{"formula": "AlGeW", "sg": "F222, No. 22", "xc": "r²SCAN", "cell volume per atom [Å3/atom]": 15.0}
{"formula": "Al4MgO7", "sg": "C2/c, No. 15", "xc": "r²SCAN", "cell volume per atom [Å3/atom]": 11.3}
{"formula": "O3SrTc", "sg": "Pm-3m, No. 221", "xc": "r²SCAN", "cell volume per atom [Å3/atom]": 12.4}
{"formula": "Li3SbO3", "sg": "I-43m", "xc": "r²SCAN", "cell volume per atom [Å3/atom]": 11.3}
{"formula": "AsPd2Sr", "sg": "Pnma, No. 62", "xc": "r²SCAN", "cell volume per atom [Å3/atom]": 20.0}
{"formula": "Ag4Ca2Ga3In", "sg": "P-4m2, No. 115", "xc": "r²SCAN", "cell volume per atom [Å3/atom]": 21.4}
{"formula": "As2Mg", "sg": "P2_1/c, No. 14", "xc": "r2SCAN+rVV10", "cell volume per atom [Å3/atom]": 26.5}
{"formula": "Br8FeK3Rb3", "sg": "C2/m, No. 12", "xc": "r2SCAN+U+rVV10", "cell volume per atom [Å3/atom]": 38.0}
{"formula": "BSbSc3", "sg": "Pm-3m, No. 221", "xc": "r²SCAN", "cell volume per atom [Å3/atom]": 19.8}
{"formula": "Au2Mg2ScZn2", "sg": "R-3m, No. 166", "xc": "r²SCAN", "cell volume per atom [Å3/atom]": 18.1}
{"formula": "Pd4Zn3Zr", "sg": "R-3m, No. 166", "xc": "r²SCAN", "cell volume per atom [Å3/atom]": 15.1}
{"formula": "IrSnTi", "sg": "Pnma, No. 62", "xc": "r²SCAN", "cell volume per atom [Å3/atom]": 17.9}
{"formula": "Ni2Sr2Zn", "sg": "R-3m, No. 166", "xc": "r2SCAN+rVV10", "cell volume per atom [Å3/atom]": 26.7}
{"formula": "MnIr3Al2", "sg": "P-3m1", "xc": "r²SCAN", "cell volume per atom [Å3/atom]": 13.6}
{"formula": "In4La5Y", "sg": "P4/mmm, No. 123", "xc": "r²SCAN", "cell volume per atom [Å3/atom]": 32.3}
{"formula": "AlMg3Sc4", "sg": "P4/mmm, No. 123", "xc": "r²SCAN", "cell volume per atom [Å3/atom]": 22.2}
{"formula": "Fr2H5Na3", "sg": "C2/m, No. 12", "xc": "r²SCAN", "cell volume per atom [Å3/atom]": 22.6}
{"formula": "Cd2MgO6W", "sg": "P2_1/c, No. 14", "xc": "r²SCAN", "cell volume per atom [Å3/atom]": 11.4}
{"formula": "As4CrV", "sg": "Cm, No. 8", "xc": "r²SCAN", "cell volume per atom [Å3/atom]": 16.1}
{"formula": "C25H24AgN8O3P", "sg": "P1, No. 1", "xc": "r2SCAN+rVV10", "cell volume per atom [Å3/atom]": 10.2}
{"formula": "LaZr3N4", "sg": "P63/mmc", "xc": "r²SCAN", "cell volume per atom [Å3/atom]": 13.3}
{"formula": "Ba2PtNpO6", "sg": "C2/m", "xc": "r2SCAN+U", "cell volume per atom [Å3/atom]": 16.3}
{"formula": "NaCrVO5", "sg": "C2/c", "xc": "r2SCAN+U", "cell volume per atom [Å3/atom]": 11.8}
{"formula": "Hf4CN2", "sg": "C2/m", "xc": "r²SCAN", "cell volume per atom [Å3/atom]": 13.6}